DFT results

crystal, method, remark, result
single Rh adatom at a triangular-microfacet step edge (B step) on the (111) face of Al, r2SCAN+rVV10, "this method missed its lab check on barriers; the adatom is metastable, as it's lower once it enters or rearranges the surface", "migration barrier on the upper terrace, by hopping 0.163 eV; step-down diffusion barrier via the hopping mechanism, relative to the upper-edge site 0.606 eV; Ehrlich–Schwoebel barrier for hopping (step-descent saddle energy minus terrace saddle energy) 0.568 eV; exchange barrier for interlayer transport down the step, measured from the upper-edge site 0.021 eV; additional step-edge barrier for exchange descent, taken as descent saddle energy minus terrace saddle energy -0.017 eV"
single Co adatom at a close-packed step of fcc Co(100), r2SCAN+rVV10, this method missed its lab check on barriers, "migration barrier on the upper terrace, by hopping 0.634 eV; activation energy for adatom hopping along the foot of the step 0.347 eV; step-down diffusion barrier via the hopping mechanism, relative to the upper-edge site 0.904 eV; Ehrlich–Schwoebel barrier for hopping (step-descent saddle energy minus terrace saddle energy) 0.289 eV; exchange barrier for interlayer transport down the step, measured from the upper-edge site 0.737 eV; additional step-edge barrier for exchange descent, taken as descent saddle energy minus terrace saddle energy 0.123 eV"